First-principles data

The reaction Ru(EtCp)(dmpd) → Ru(dmpd)* + EtCp* (Ru(EtCp)(dmpd) = (2,4-dimethylpentadienyl)(ethylcyclopentadienyl)ruthenium) on bare W(110) surface (slab cell with a surface area of 1.13 nm²) was studied in r2SCAN+rVV10 (remark: this method missed its lab check on barriers; a higher saddle may lie on the way; crowded by its periodic images; the saddle may be that of another motion), where its transition-state energy relative to the separated reactants equals -3.31 eV.

Within optB88-vdW//r2SCAN+rVV10, the reaction [C3H7O]* + HfCp(NMe2)3 → NMe2* + [C3H7O]Hf(C5H5)(NMe2)2 (HfCp(NMe2)3 = (cyclopentadienyl)tris(dimethylamido)hafnium) at a full inhibitor layer of isopropanol (bound by iPrOH + OH* → C3H7O* + H2O; 5.0 per nm²), less one molecule per cell, on amorphous HfO2 with 6.7 OH/nm² (slab cell with a surface area of 1.19 nm²) (remark: not checked against measurements; from a constrained structure, not a true saddle; one patch of a glass that a learned potential made) is found to have a transition-state energy relative to the separated reactants of 3.31 eV and a reaction barrier from the adsorbed state of 4.26 eV.

The reaction O-H* + Ru(acac)2(CO)2 → O-Ru(acac)(CO)2* + Hacac (Ru(acac)2(CO)2 = bis(acetylacetonato)dicarbonylruthenium) at a full inhibitor layer of (dimethylamino)trimethylsilane (bound by SiMe3(NMe2) + H* → SiC3H9* + C2H7N; 2.8 per nm²), less one molecule per cell, on amorphous SiO2 with 4.1 OH per nm² (1.45 nm² cell) was studied in ωB97M-V//r2SCAN+rVV10 (remark: not checked against measurements; one patch of a glass that a learned potential made; the slab has a lower form; the top may be a constrained point on the way into the layer), where its transition-state energy relative to the separated reactants equals 0.58 eV and its ΔE‡ shift of the TS level by the inhibitor (inhibited − uninhibited, best site on each) equals 0.81 eV.

The reaction Ru(EtCp)2 → Ru(EtCp)* + EtCp* (Ru(EtCp)2 = bis(ethylcyclopentadienyl)ruthenium) at a full inhibitor layer of bis(dimethylamino)dimethylsilane (bound by SiMe2(NMe2)2 → SiC6H17N2* + ½ H2; 0.7 per nm²) on bare Co(0001) surface (slab cell with a surface area of 1.47 nm²) was studied in optB88-vdW//r2SCAN+rVV10 (remark: not checked against measurements; from a constrained structure, not a true saddle; the inhibitors move aside, over an unknown barrier), where its transition-state energy relative to the separated reactants equals -0.58 eV and its ΔE‡ shift of the TS level by the inhibitor (inhibited − uninhibited, best site on each) equals -0.13 eV.

Within rev-vdW-DF2//r2SCAN+rVV10, the reaction O-H* + AlMe2(OiPr) → O-AlMe2* + iPrOH (AlMe2(OiPr) = isopropoxodimethylaluminium) at a full inhibitor layer of (dimethylamino)trimethylsilane (bound by SiMe3(NMe2) + H* → SiC3H9* + C2H7N; 2.7 per nm²) on amorphous Al2O3 with 7.2 OH per nm² (1.11 nm² cell) (remark: not checked against measurements; one patch of a glass that a learned potential made; the slab has a lower form; the top may be a constrained point on the way into the layer) is found to have a transition-state energy relative to the separated reactants of -0.11 eV and a ΔE‡ shift of the TS level by the inhibitor (inhibited − uninhibited, best site on each) of 2.04 eV.

Within r2SCAN+rVV10, the reaction [C6H5S]* + Hf(NMe2)4 → NMe2* + [C6H5S]Hf(NMe2)3 (Hf(NMe2)4 = tetrakis(dimethylamido)hafnium) at a full inhibitor layer of benzenethiol (bound by PhSH → C6H5S* + ½ H2; 5.4 per nm²) on bare Cu(111) surface (slab cell with a surface area of 1.48 nm²) (remark: not checked against measurements; a lower path may exist; an inhibitor lifts off the surface, over an unknown barrier; from a constrained structure, not a true saddle) is found to have a transition-state energy relative to the separated reactants of 9.82 eV and a reaction barrier from the adsorbed state of 10.48 eV.

Within rev-vdW-DF2//r2SCAN+rVV10, the reaction Hf(OtBu)4 → C16H35HfO4* + H* (by C-H scission; Hf(OtBu)4 = tetrakis(tert-butoxo)hafnium) at a full inhibitor layer of 3-hexyne (bound by hexyne → C6H9* + ½ H2; 3.2 per nm²), less one molecule per cell, on bare Ru(0001) surface (slab cell with a surface area of 1.57 nm²) (remark: not checked against measurements) is found to have a transition-state energy relative to the separated reactants of 0.93 eV, a reaction barrier from the adsorbed state of 1.66 eV, a ΔE‡ shift of the TS level by the inhibitor (inhibited − uninhibited, best site on each) of 2.47 eV and an adsorbed-product state energy with respect to the isolated reactants of 0.16 eV.

The reaction Hf(NMe2)4 → Hf(NMe2)3* + NMe2* (Hf(NMe2)4 = tetrakis(dimethylamido)hafnium) at a full inhibitor layer of ethanol (bound by EtOH → C2H5O* + ½ H2; 5.9 per nm²), less one molecule per cell, on bare Mo(110) surface (slab cell with a surface area of 1.54 nm²) was studied in r2SCAN+rVV10 (remark: not checked against measurements; the inhibitors move aside, over an unknown barrier; the reference layer relaxed to a lower form), where its transition-state energy relative to the separated reactants equals 1.93 eV, its reaction barrier from the adsorbed state equals 2.59 eV and its ΔE‡ shift of the TS level by the inhibitor (inhibited − uninhibited, best site on each) equals 5.13 eV.

The reaction [C5H13O2Si]* + Ru(tmm)(CO)3 → [C5H13O2Si]Ru(tmm)(CO)2* + CO (Ru(tmm)(CO)3 = tricarbonyl(trimethylenemethane)ruthenium) at a full inhibitor layer of trimethoxy(propyl)silane (bound by Si(nPr)(OMe)3 + H* → SiC5H13O2* + CH4O; 1.8 per nm²) on O-terminated TiN(111) with 1 ML O on the sites of the next N layer and H on 1/3 of the O atoms (slab cell with a surface area of 1.62 nm²) was studied in r2SCAN+rVV10 (remark: not checked against measurements), where its transition-state energy relative to the separated reactants equals 1.49 eV, its reaction barrier from the adsorbed state equals 2.13 eV, its adsorbed-product state energy with respect to the isolated reactants equals 1.11 eV and its reaction energy from the separated reactants to the separated products equals 1.31 eV.

The reaction Ru(tmm)(CO)3 → Ru(tmm)(CO)2* + CO (Ru(tmm)(CO)3 = tricarbonyl(trimethylenemethane)ruthenium) at a full inhibitor layer of acetylacetone (enol) (bound by Hacac + NH2* → C5H7O2* + NH3; 3.4 per nm²), less one molecule per cell, on amorphous Si3N4 with surface densities of 4.3 NH2 and 4.3 NH per nm² (slab cell with a surface area of 1.16 nm²) was studied in r2SCAN+rVV10 (remark: not checked against measurements; from a constrained structure, not a true saddle; its edge-sharing tetrahedra may be unusually reactive; one patch of a glass that a learned potential made; the slab has a lower form), where its transition-state energy relative to the separated reactants equals 1.24 eV, its reaction barrier from the adsorbed state equals 1.89 eV and its ΔE‡ shift of the TS level by the inhibitor (inhibited − uninhibited, best site on each) equals 0.32 eV.